Calculated properties

the gas-phase dissociation Ta(SH)4⁻ → Ta(SH)3 + SH⁻; ωB97M-V//ωB97X-D3(BJ) (remark: not checked against measurements; a ground state's spin is unsure; spin-contaminated); dissociation energy D_0 2.89 eV
clean Mo(110) surface, C atom (in C3H9Si; bonded to 3 H and Si, and to Mo of the surface; one of 2 alike) of the adsorbed product of the step SiHMe3 → SiMe3* + H*, adsorbed at a surface density of 0.89 × 10¹⁴ per cm²; RPBE ΔSCF on r2SCAN+rVV10 geometries (remark: its lab check passed, but had no case like this; the product may have lower forms); EB(C 1s) (EF = 0, calibrated to one experimental line) 283.95 eV
gaseous W(N2), name: (dinitrogen)tungsten; r2SCAN-D4//ωB97X-D3(BJ) (remark: not checked against measurements; a ground state's spin is unsure); EA_adiab 1.29 eV; vertical electron detachment energy of the anion 1.27 eV
low-density a-InGaZnO4 model with ρ = 5.53 g·cm⁻³, O atom (bonded to 1 In, 1 Ga and 1 Zn at 1.79 to 2.06 Å), pristine, quenched model 7; HSE06 on r2SCAN geometries (remark: such values missed their lab check; a learned potential made the glass); ¹⁷O C_Q 5.50 MHz
aqueous [TeOF5]⁻, octahedral, singlet; B3LYP-D4/C-PCM with no outer waters; E_ZPE 34.1 kJ/mol; tellurium coordination number (CN) 6
CsCl-type ScRu; PBEsol (remark: not checked against measurements); G/A (ballistic) across (001) 1.11 ×10¹⁵ S/m²; G/A (ballistic) across (110) 1.24 ×10¹⁵ S/m²; G/A (ballistic) across (111) 1.28 ×10¹⁵ S/m²; orientation-averaged ballistic conductance per unit area 1.22 ×10¹⁵ S/m²
*CH3CCHCCH2 → *CH3CCHCCH + *H on the Al/Co-terminated CoAl(110) facet; harmonic transition-state theory on optB88-vdW//rev-vdW-DF2 (remark: the same calculation in rev-vdW-DF2 missed its lab check on barriers); log10 of the rate constant of the forward reaction in s⁻¹ at 200 °C 11.3; log10 of the rate constant of the forward reaction in s⁻¹ at 300 °C 11.7; log10 of the rate constant of the forward reaction in s⁻¹ at 400 °C 11.9; common logarithm of the rate constant of the back reaction in s⁻¹ per site, at 300 °C and unit coverages 5.0
gaseous CF2I, name: difluoroiodomethyl radical; PBE0-D3(BJ)//ωB97X-D3(BJ) (remark: not checked against measurements); ionization energy without geometry relaxation 9.27 eV; EA_vert 0.85 eV; EA_adiab 2.26 eV; vertical electron detachment energy of the anion 3.29 eV
wurtzite Al0.75Sc0.25N with Y on 12.5% of the cation sites, stress-free, one quasi-random Al30Sc12Y6N48 cell; r2SCAN; static dielectric constant perpendicular to c at fixed strain 10.05; static dielectric constant along c at fixed strain 14.22
Al (Fm-3m), F migration by the interstitial mechanism, path: the lowest for long-range travel; r2SCAN; barrier height for migration 0.56 eV
reaction Pt(acac)2* + H* → Pt(acac)* + Hacac* on Si-terminated PtSi(011) (axes b < a < c), Hacac: acetylacetone (enol), acac: acetylacetonate; rev-vdW-DF2 (remark: this method puts whole depositions too far uphill); reaction energy for separately adsorbed reactants and products -2.72 eV
(001)-oriented polar orthorhombic Hf0.5Zr0.5O2 (space group Pca2_1) between short-circuited (110)-oriented tungsten electrodes, monodomain film of 8 cation planes, chemically ordered, abrupt contacts, mismatch taken up by straining the bcc W, cubic fluorite as the zero of P, top interface decorated with 1/2 extra H per cation in the topmost plane; PBEsol on r2SCAN+rVV10 geometries (remark: not checked against measurements; such voltages were far off in lab checks, mostly with the wrong sign); built-in potential at zero displacement field (top minus bottom electron barrier) 0.04 V
Ge1 Si3 (P-4m2, #115), Bi dopant on a Si site (Bi_Si), ordered alloy, Wyckoff 2g, site coordination 2 Si + 2 Ge, d_avg = 2.38 Å; HSE06 (remark: spin-orbit coupling matters here, and is left out; a less sure level; may be too deep; this method missed its lab check); trap level Et − Ev (+/0) 0.82 eV; trap depth Ec − Et (+/0) 0.10 eV
reaction Si(CH3)(N(C(CH3)(NCH3))(CH3))* → Me-amd* + SiCH3* on Ni(111), Me-amd: N,N'-dimethylacetamidinate; rev-vdW-DF2 (remark: not checked against measurements); reaction energy for separately adsorbed reactants and products -0.12 eV
Cu2GeS3 (Imm2), r2SCAN structure, axes a < c < b; PBEsol (remark: its Fermi surface is small, so slight doping could change this greatly; it has a gap, or nearly one, in some functional, so may be no metal); G/A (ballistic) across (001) 0.0288 ×10¹⁵ S/m²; G/A (ballistic) across (100) 0.0594 ×10¹⁵ S/m²; G/A (ballistic) across (010) 0.0196 ×10¹⁵ S/m²; G/A (ballistic) across (110) 0.0570 ×10¹⁵ S/m²; G/A (ballistic) across (101) 0.0513 ×10¹⁵ S/m²; G/A (ballistic) across (011) 0.0279 ×10¹⁵ S/m²
second transition state in the aqueous cleavage of the Si-N bond of Si(OPO(OH)2)(OH)2-NHSiH3 (a cluster model of nitride in phosphoric acid) by HF with H3O⁺, 3 further explicit waters, etchant at 1 mol/L, its parts already together, associative path; at this point: Si-N breaks; ωB97M-V/SMD//B3LYP-D4; Si-N Wiberg bond order (bond to the leaving group) 0.16; intrinsic atomic orbital partial charge on the central silicon atom 1.97 e; IAO partial charge of the leaving nitrogen atom -0.99 e
nitrided Si(110)/SiO2 stack, N atom (bonded to 3 Si at 1.72 to 1.75 Å; 0.0 Å from the defect's centre; 0.2 Å into the Si from the interface) at an N dangling bond (backed by two Si) (charge 0; spin moment 1 μB; 0.2 Å into the Si from the interface) in a stack; HSE06 (remark: one small model of the interface; the defect has rebonded away from its first site); nitrogen partial atomic charge (IAO scheme, ground state) -1.07 e
Al-doped ferroelectric HfO2 (Pca21, 6.25% cation substitution, 1.56% of O sites vacant for charge compensation) with dopants filling adjacent (001) cation planes one after another, zero stress, Hf30Al2O63 supercell, homogeneous polarization switching via the tetragonal phase; LDA (remark: the same calculation in r2SCAN+rVV10 missed its lab check; the tetragonal structure is distorted; real films switch at far lower fields); intrinsic coercive field from max. dE/dP along the path, forward switching 16.4 MV/cm; Ec,int from the path's maximum slope, backward direction 10.0 MV/cm
clean (001) surface of monoclinic WO3, ordered monolayer of the sulfonic acid C4H10O3S (R-SO3H → RSO3* + H*, R = butyl, H* on a surface anion), surface density 3.69 molecules per nm², 2 in each cell; rev-vdW-DF2 (remark: this kind of calculation missed its lab check; such tilts were far too large; protons moved, so the layer isn't quite the equation's product); average inclination of the tails to the substrate normal 41 deg
periclase (MgO), Fe at an interstitial site (Fe_i); r2SCAN; closest iron–oxygen distance, charge state +3 1.82 angstrom; closest iron–oxygen distance, charge state +2 1.79 angstrom; closest iron–oxygen distance, charge state +1 1.79 angstrom; closest iron–oxygen distance, charge state 0 1.77 angstrom
amorphous indium gallium zinc oxide with an atomic ratio of In:Ga:Zn = 4:2:3, In atom (bonded to 5 O at 2.08 to 2.22 Å), pristine, quenched model 1; r2SCAN with semicore states (remark: such values missed their lab check, which had only other elements; a learned potential made the glass; the sign means little, as η is near 1); QCC C_Q for In-115 -171 MHz
amorphous In-Ga-Zn oxide (In:Ga:Zn = 2:1:3), O atom (of a hydroxyl; neighbours Zn at 2.07 Å (which has 5 O), In at 2.23 Å (6 O), In at 2.30 Å (6 O); H at 0.986 Å; 0.99 Å from the defect) at interstitial H (charge +1; as a hydroxyl; nearest metals In at 2.3 Å, Zn at 2.5 Å, In at 2.6 Å, Zn at 3.0 Å and In at 3.1 Å); LAK on r2SCAN geometries (remark: such values missed their lab check; a learned potential made the glass); ¹⁷O C_Q -5.03 MHz; asymmetry parameter η of the electric field gradient tensor 0.33
a-HfO2 slab with 6.7 surface OH per nm², reaction OH* + PhPO3H2 → C6H6O3P* + H2O (with further changes of bonds; PhPO3H2 = phenylphosphonic acid), 1.19 nm² of surface per supercell; r2SCAN+rVV10 (remark: one patch of a glass that a learned potential made); net Bader charge of the reacting H atom at the TS 0.65 e
cation-vacancy-compensated O-doped zinc blende AlN (O on 6.25% of anion sites, vacancies on 2.08% of cation sites), no external stress, supercell composition Al47N45O3; r2SCAN+rVV10; Bader charge of Al (average) 2.50 e; Bader charge of N (average) -2.49 e; Bader charge of O (average) -1.75 e